MgZn₂O₃ [No. 8], +1.2% isotropic strain within the (100) plane by DFT (r2SCAN) -> distance from zinc to the furthest atom in its first coordination sphere 2.000 Å, (100) out-of-plane strain -1.346 %
Sn₅ZnO₆ [No. 25], uniaxial strain ∥ [010]: -1% by r²SCAN+D3(BJ) -> distance from zinc to the furthest atom in its first coordination sphere 2.013 Å, average lateral strain 0.494 %
Mg₂Zn₃O₅ [No. 8], uniaxial strain ∥ [100]: +1% by DFT (LDA) -> distance from zinc to the furthest atom in its first coordination sphere 1.963 Å, average lateral strain -0.308 %
Pt₁₀Zn₃Sn₃ [No. 38], -2.4% isotropic strain within the (100) plane by DFT (PBEsol) -> distance from zinc to the furthest atom in its first coordination sphere 3.115 Å, (100) out-of-plane strain 3.129 %
MgZn₄O₅ [No. 8], -3.6% isotropic strain within the (100) plane by DFT (PBE) -> distance from zinc to the furthest atom in its first coordination sphere 1.994 Å, (100) out-of-plane strain 3.837 %
ZnSn₂GeO₄ [No. 8], -2.4% isotropic strain within the (100) plane by DFT (PBE) -> distance from zinc to the furthest atom in its first coordination sphere 2.054 Å, (100) out-of-plane strain 0.492 %
Cu2ZnSnS3Se [P1], +3.6% uniaxial strain along [010] by DFT (r2SCAN) -> distance from zinc to the furthest atom in its first coordination sphere 2.455 Å, average lateral strain -1.343 %
MgCd₂ZnTe₄ [No. 8], uniaxial strain ∥ [001]: +0.5% by DFT (PBE) -> distance from zinc to the furthest atom in its first coordination sphere 2.735 Å, average lateral strain -0.157 %